First-principles data

Task: estimate the transition-state theory with Eckart tunneling on PBE0-D3(BJ)//ωB97X-D3(BJ) result for Ga(C2H5)3 + HI → Ga(C2H5)2I + C2H6 (gas-phase protonolysis) (remark: the same calculation in ωB97M-V missed its lab check on rates).
Answer: log10 of the high-pressure-limit rate constant (cm³ molecule⁻¹ s⁻¹) at 100 °C -13.0, log10 of the high-pressure-limit rate constant (cm³ molecule⁻¹ s⁻¹) at 200 °C -13.1, log10 of the high-pressure-limit rate constant (cm³ molecule⁻¹ s⁻¹) at 300 °C -13.1 and log10 of the high-pressure-limit rate constant (cm³ molecule⁻¹ s⁻¹) at 400 °C -13.1

Q: What does transition-state theory with Eckart tunneling on PBE0-D3(BJ)//ωB97X-D3(BJ) give for the gas-phase ligand exchange Si(OCH3)4 + Si2H6 → SiH(OCH3)3 + CH3OSiH2SiH3 (remark: not checked against measurements)?
A: The log10 of the high-pressure-limit rate constant (cm³ molecule⁻¹ s⁻¹) at 100 °C is -30.2, the log10 of the high-pressure-limit rate constant (cm³ molecule⁻¹ s⁻¹) at 200 °C is -27.0, the log10 of the high-pressure-limit rate constant (cm³ molecule⁻¹ s⁻¹) at 300 °C is -24.9 and the log10 of the high-pressure-limit rate constant (cm³ molecule⁻¹ s⁻¹) at 400 °C is -23.4.

Task: estimate the transition-state theory with Eckart tunneling on r²SCAN-D4//ωB97X-D3(BJ) result for the gas-phase reaction Ru(C2H5)Cp(CO)2 + cyclo[CH2SiH2CH2SiH2] → Ru(CH2SiH2CH2SiH2CH2CH3)Cp(CO)2 (second reactant: a molecular model of a carbosilane ring of two Si; surface modeled: a low-k organosilicate) (remark: not checked against measurements; part of the path wasn't followed, so the barrier may be higher).
Answer: log10 of the high-pressure-limit rate constant (cm³ molecule⁻¹ s⁻¹) at 100 °C -45.3, log10 of the high-pressure-limit rate constant (cm³ molecule⁻¹ s⁻¹) at 200 °C -39.0, log10 of the high-pressure-limit rate constant (cm³ molecule⁻¹ s⁻¹) at 300 °C -34.9 and log10 of the high-pressure-limit rate constant (cm³ molecule⁻¹ s⁻¹) at 400 °C -32.0

Task: estimate the transition-state theory with Eckart tunneling on CCSD(T)//ωB97X-D3(BJ) result for the gas-phase ligand-exchange reaction TiF4 + SiH3N(CH3)2 → Ti(N(CH3)2)F3 + SiH3F (remark: not checked against measurements; overstated, as the saddle lies below the reactants; its basis overbinds saddles with such heavy atoms, so the barrier is probably too low).
Answer: log10 of the high-pressure-limit rate constant (cm³ molecule⁻¹ s⁻¹) at 100 °C -14.3, log10 of the high-pressure-limit rate constant (cm³ molecule⁻¹ s⁻¹) at 200 °C -14.5, log10 of the high-pressure-limit rate constant (cm³ molecule⁻¹ s⁻¹) at 300 °C -14.6 and log10 of the high-pressure-limit rate constant (cm³ molecule⁻¹ s⁻¹) at 400 °C -14.6

Q: What does transition-state theory with Eckart tunneling on r²SCAN-D4//ωB97X-D3(BJ) give for VOCl3 + SiH4 → V(SiH3)(OH)Cl3 (addition, gas phase) (remark: not checked against measurements; may be far slower at low pressure)?
A: The log10 of the high-pressure-limit rate constant (cm³ molecule⁻¹ s⁻¹) at 100 °C is -36.0, the log10 of the high-pressure-limit rate constant (cm³ molecule⁻¹ s⁻¹) at 200 °C is -31.4, the log10 of the high-pressure-limit rate constant (cm³ molecule⁻¹ s⁻¹) at 300 °C is -28.2 and the log10 of the high-pressure-limit rate constant (cm³ molecule⁻¹ s⁻¹) at 400 °C is -26.0.

Q: What does transition-state theory with Eckart tunneling on r²SCAN-D4//ωB97X-D3(BJ) give for the gas-phase oxidative addition RhCp + H2O → RhHCp(OH) (remark: the same calculation in ωB97M-V missed its lab check on rates; needs a change of spin, so may be far slower; may be far slower at low pressure)?
A: The log10 of the HPL rate coefficient (cm³ molecule⁻¹ s⁻¹) on the singlet PES at 100 °C is -11.9, the log10 of the HPL rate coefficient (cm³ molecule⁻¹ s⁻¹) on the singlet PES at 200 °C is -12.1, the log10 of the HPL rate coefficient (cm³ molecule⁻¹ s⁻¹) on the singlet PES at 300 °C is -12.2 and the log10 of the HPL rate coefficient (cm³ molecule⁻¹ s⁻¹) on the singlet PES at 400 °C is -12.3.

Task: estimate the transition-state theory with Eckart tunneling on PBE0-D3(BJ)//ωB97X-D3(BJ) result for the gas-phase ligand exchange Rh(cod)Cp + Al(CH3)3 → Rh(CH3)(cod) + Al(CH3)2Cp (cod: 1,5-cyclooctadiene) (remark: not checked against measurements).
Answer: log10 of the high-pressure-limit rate constant (cm³ molecule⁻¹ s⁻¹) at 100 °C -29.0, log10 of the high-pressure-limit rate constant (cm³ molecule⁻¹ s⁻¹) at 200 °C -24.6, log10 of the high-pressure-limit rate constant (cm³ molecule⁻¹ s⁻¹) at 300 °C -22.3 and log10 of the high-pressure-limit rate constant (cm³ molecule⁻¹ s⁻¹) at 400 °C -21.2

Q: What does transition-state theory with Eckart tunneling on r²SCAN-D4//ωB97X-D3(BJ) give for the gas-phase silylation Cu(hfac)(vtms) + SiH4 → Cu(SiH3)(vtms) + Hhfac (Hhfac: hexafluoroacetylacetone (enol), hfac: hexafluoroacetylacetonate, vtms: vinyltrimethylsilane, SiC5H12) (remark: not checked against measurements)?
A: The log10 of the high-pressure-limit rate constant (cm³ molecule⁻¹ s⁻¹) at 100 °C is -29.9, the log10 of the high-pressure-limit rate constant (cm³ molecule⁻¹ s⁻¹) at 200 °C is -26.3, the log10 of the high-pressure-limit rate constant (cm³ molecule⁻¹ s⁻¹) at 300 °C is -23.9 and the log10 of the high-pressure-limit rate constant (cm³ molecule⁻¹ s⁻¹) at 400 °C is -22.3.